First-principles data

We ran DFT (r2SCAN) on MnIr6Ga5 in Immm and found that its volume is 13.8 Å³ per atom.
When Gd₂Mo₂O₇ in I4₁/a, No. 88 is calculated with derived from displacements and Berry phases for the dielectric response (r²SCAN+U), the mean frequency of the polar vibrations is 106 cm⁻¹.